DFT results

1. Co3IrAl4 [Pmmm]: PBEsol+SOC D(E) averaged from about 0.4 eV below to about 0.4 eV above EF 0.446 states/eV per atom
2. Ti2VO6 [Pnnm]: LDA D(E) averaged from about 0.4 eV below to about 0.4 eV above EF 0.340 states/eV per atom, spin polarization ratio near the Fermi energy 82.99 %, largest atomic spin magnetic moment 0.935 μB
3. Zr5Pt3 [P63/mcm], Nb_Zr (8-fold site), 1 in 20: GGA-PBEsol D(E) averaged from about 0.4 eV below to about 0.4 eV above EF 1.063 states/eV per atom
4. MoAl5 [P6322], W_Al (site 3 of 3), 1 in 30: GAM D(E) averaged from about 0.4 eV below to about 0.4 eV above EF 0.304 states/eV per atom
5. Mo4Cr5 [I4/mmm]: LDA D(E) averaged from about 0.4 eV below to about 0.4 eV above EF 0.865 states/eV per atom
6. ZrNb3CN3 [P3m1], neutral C_N (site 1 of 3), 32-atom cell: HSE D(E) averaged from about 0.4 eV below to about 0.4 eV above EF 0.319 states/eV per atom
7. TaNbCN [R-3m], W substituting for Nb, 1 in 8: r²SCAN D(E) averaged from about 0.4 eV below to about 0.4 eV above EF 0.289 states/eV per atom
8. NbSe2 [P63/mmc], Pt substituting for Nb (site 2 of 2), 1 in 16: rev-vdW-DF2 (remark: doubtful: the cells may differ in a second way, such as a distortion that only some of them made, so their differences needn't come from the stated change) D(E) averaged from about 0.4 eV below to about 0.4 eV above EF 0.524 states/eV per atom
9. Ca2Cr3O8 [C2/m], neutral Cr-on-Ca antisite, 26-atom cell: r²SCAN D(E) averaged from about 0.4 eV below to about 0.4 eV above EF 0.359 states/eV per atom, spin polarization ratio near the Fermi energy 100 %, net spin magnetization integrated over the cell 16 μB, largest atomic spin magnetic moment 2.450 μB
10. SrPd6Si4 [P-6m2], neutral Si_Pd (11-fold site), 33-atom cell: HSE D(E) averaged from about 0.4 eV below to about 0.4 eV above EF 0.317 states/eV per atom
11. TiAl3-type Pd3In, Ni_Pd (site 1 of 2), 1 in 24: r²SCAN D(E) averaged from about 0.4 eV below to about 0.4 eV above EF 0.537 states/eV per atom
12. RuCo2Ni [P4/mmm]: HISS (remark: doubtful: the cell isn't fully relaxed) D(E) averaged from about 0.4 eV below to about 0.4 eV above EF 0.290 states/eV per atom, spin polarization ratio near the Fermi energy -35.97 %, largest atomic spin magnetic moment 2.161 μB
13. Sc4ZrO [P-1], neutral Zr_i, 36-atom cell: HSE D(E) averaged from about 0.4 eV below to about 0.4 eV above EF 0.711 states/eV per atom
14. La2Rh4AgAs3 [C222]: r2SCAN+SOC D(E) averaged from about 0.4 eV below to about 0.4 eV above EF 0.517 states/eV per atom
15. Ge3Si7C2 [P3m1], neutral Ge_Si (site 1 of 7), 36-atom cell: r²SCAN D(E) averaged from about 0.4 eV below to about 0.4 eV above EF 0.093 states/eV per atom
16. AuCu2Sn [Amm2]: r²SCAN D(E) averaged from about 0.4 eV below to about 0.4 eV above EF 0.265 states/eV per atom
17. PtCuAl4 [C2/m]: HSEsol D(E) averaged from about 0.4 eV below to about 0.4 eV above EF 0.289 states/eV per atom
18. InSnSb [P63mc], Mg_In, 25% Mg: LDA D(E) averaged from about 0.4 eV below to about 0.4 eV above EF 0.363 states/eV per atom
19. Fe13Ge3 [Pm-3m]: MS1 D(E) averaged from about 0.4 eV below to about 0.4 eV above EF 0.794 states/eV per atom, spin polarization ratio near the Fermi energy -22.05 %, largest atomic spin magnetic moment 2.481 μB
20. YPt6Ga [P4/mmm], neutral Pt vacancy (next to 8 Pt and 4 Y), 32-atom cell: HISS D(E) averaged from about 0.4 eV below to about 0.4 eV above EF 0.466 states/eV per atom
21. Sr2MgAl7 [P-4m2]: GGA-PBEsol D(E) averaged from about 0.4 eV below to about 0.4 eV above EF 0.276 states/eV per atom
22. TiNi2Si2 [I4/mmm], Al_Si, 10% Al: GGA-PBEsol D(E) averaged from about 0.4 eV below to about 0.4 eV above EF 0.704 states/eV per atom
23. Y6Ge2BiTe3 [C2/m]: r2SCAN+SOC D(E) averaged from about 0.4 eV below to about 0.4 eV above EF 0.235 states/eV per atom
24. Sc4Sb3Te [Cmmm], neutral V_Sb (site 1 of 2), 32-atom cell: GGA-PBEsol D(E) averaged from about 0.4 eV below to about 0.4 eV above EF 0.425 states/eV per atom
25. Y2ScC [C2/c]: r²SCAN D(E) averaged from about 0.4 eV below to about 0.4 eV above EF 1.000 states/eV per atom, polycrystalline shear modulus in the Voigt-Reuss-Hill approximation 33.50 GPa, Hill-averaged Young's modulus 84.62 GPa, energy relative to the composition-weighted average of Y3C and Sc3C in their Immm forms 33.83 meV atom⁻¹, Poisson's ratio (Voigt–Reuss–Hill average) 0.263, vL (polycrystal) 5.028 km s⁻¹
26. SrCuGaSi2 [I-4m2], neutral C interstitial, 25-atom cell: r2SCAN-L D(E) averaged from about 0.4 eV below to about 0.4 eV above EF 0.286 states/eV per atom
27. B11 TiAu, Zn_Au, 1 in 16: GGA-PBEsol D(E) averaged from about 0.4 eV below to about 0.4 eV above EF 0.587 states/eV per atom
28. AlB2-type scandium diboride, Lu_Sc, 1 in 18: r²SCAN D(E) averaged from about 0.4 eV below to about 0.4 eV above EF 0.275 states/eV per atom
29. Pt4S3Te5 [P3m1], Br_Te (site 2 of 5), 1 in 20: HSE06+D3(BJ) D(E) averaged from about 0.4 eV below to about 0.4 eV above EF 0.229 states/eV per atom
30. Sc3ZrCo8 [R3m], neutral V_Co (site 2 of 4), 36-atom cell: r2SCAN+rVV10 (remark: doubtful: the cells may be in different spin or electronic states, so their differences needn't come from the stated change) D(E) averaged from about 0.4 eV below to about 0.4 eV above EF 1.205 states/eV per atom
31. Mn2PtNi9 [Cmmm], neutral Pt-on-Ni antisite (site 4 of 4), 24-atom cell: GGA-PBEsol D(E) averaged from about 0.4 eV below to about 0.4 eV above EF 1.337 states/eV per atom, spin polarization ratio near the Fermi energy -7.86 %, net spin magnetization integrated over the cell 21.76 μB, largest atomic spin magnetic moment 3.095 μB
32. Ta3W5 [Im-3m], neutral W_Ta, 32-atom cell: r²SCAN D(E) averaged from about 0.4 eV below to about 0.4 eV above EF 0.480 states/eV per atom